[GFN1-xTB (tight binding)] 39R-SiC, +3% biaxial strain in the (0001) plane: mean electron effective mass = 0.68 electron masses [experimental value: unstrained SiC (6H, P63mc): electron mass 0.61 m_e]